First-principles data

With r2SCAN meta-GGA, we obtain for trigonal MgAg2In2 (P-3m1, trigonal) a V_zz(In) of -9.16 ×10²¹ V/m², a η_Q(In) of 0.00, a magnitude of C_Q(In) of 171 MHz and a highest pure quadrupole resonance frequency of indium of 28.5 MHz.
With r²SCAN+rVV10, we obtain for trigonal RbAgGa2Br8 (P-3, trigonal) a V_zz(Rb) of 0.24 ×10²¹ V/m², a η_Q(Rb) of 0.00, a magnitude of C_Q(Rb) of 0.764 MHz, a highest pure quadrupole resonance frequency of rubidium of 0.382 MHz, a V_zz(Ag) of -1.09 ×10²¹ V/m² and a η_Q(Ag) of 0.00.